Calculated properties

- WSBr₄ [P-1, no. 2]: HSE06+D3 electron effective mass 3.89 m_e
- Ag₂FeSnS₄ [Fmm2, no. 42], -2% isotropic strain within the (001) plane: SevenNet-0 (machine-learned potential) energy relative to the unstrained cell 2.435 meV/atom, mean in-plane stress, positive in tension -0.829 GPa
- CaFeCoC2 [I-4m2]: GGA-PBEsol formation energy -0.20 eV/atom
- Ba₂TlPCl₂ [P-6m2, no. 187], +3% isotropic strain within the (0001) plane: HSE06@PBE computed band gap 1.08 eV
- ZrRhGa [Pnma, no. 62]: vdW-DF-C09 computed band gap 0.00 eV
- Au2GaPb2 [Cmc21], -0.75% uniaxial strain along [100]: r²SCAN density of states within about 0.2 eV of the Fermi level 0.279 states/eV per atom, energy relative to the unstrained cell 0.175 meV/atom, uniaxial stress, positive in tension -0.384 GPa
- NaHgPbSb [F-43m, no. 216]: HSE06 (remark: doubtful: the gap is so narrow that the bands may be crossed or inverted) computed smallest direct gap 0.484 eV
- PdCuAuIn [Pmmm, no. 47]: LDA density of states within about 0.2 eV of the Fermi level 0.372 states/eV per atom, mean Fermi velocity 7.508 10⁵ m/s